First-principles data

oxygen vacancy with incorporated hydrogen near the interface between amorphous SiO2 and the amorphous InGaZnO4 beneath it, 1.6 angstroms inside the SiO2 (amorphous) from interface 1 by HSE06 hybrid DFT (remark: one site in one model; the passivant doesn't stay bonded at the defect; an unsure charge correction; not checked against measurements) → binding energy (positive if bound) relative to interstitial H 4.1 Å into the amorphous SiO2 (Fermi level at the VBM of amorphous InGaZnO4) 0.12 eV, binding energy (positive if bound) relative to interstitial H 4.1 Å into the amorphous SiO2 (Fermi level at mid-gap of amorphous InGaZnO4) 0.12 eV, binding energy (positive if bound) relative to interstitial H 4.1 Å into the amorphous SiO2 (Fermi level at the CBM of amorphous InGaZnO4) 0.12 eV